Calculated properties

PBEsol gives Sr2CuN2 (I4/mmm) a ρλ figure of merit for basal-plane transport of 16.66 10⁻¹⁶ Ω m², a ρ_0λ along c of 25.89 10⁻¹⁶ Ω m², a ν (Hill average) of 0.291, a polycrystalline longitudinal elastic wave velocity v_l of 5.027 km s⁻¹, a polycrystalline transverse sound velocity of 2.730 km s⁻¹ and a Debye temperature derived from elastic moduli of 347.8 K. r2SCAN+D3(BJ) predicts that YScAg₂ (P4/mmm) (on the lattice of YScCu2) has a ρλ figure of merit for basal-plane transport of 10.01 10⁻¹⁶ Ω m² and a ρ_0λ along c of 13.10 10⁻¹⁶ Ω m². r2SCAN gives YScZr (P3m1) a ρλ figure of merit for basal-plane transport of 12.40 10⁻¹⁶ Ω m² and a ρ_0λ along c of 28.37 10⁻¹⁶ Ω m². PBEsol predicts that Mo₄WRu (P4/mmm) has a ρλ figure of merit for basal-plane transport of 7.605 10⁻¹⁶ Ω m², a ρ_0λ along c of 12.95 10⁻¹⁶ Ω m², a ν (Hill average) of 0.329, a polycrystalline longitudinal elastic wave velocity v_l of 6.000 km s⁻¹, a polycrystalline transverse sound velocity of 3.031 km s⁻¹ and a Debye temperature derived from elastic moduli of 409.0 K.